Computed values

TiSnSe₄ (P2/m, no. 10), 2D slab, 2 layers by LDA -> work function 5.8 eV
brucite MgH₂O₂, 2D slab, 3 layers by LDA -> ionization energy 4.6 eV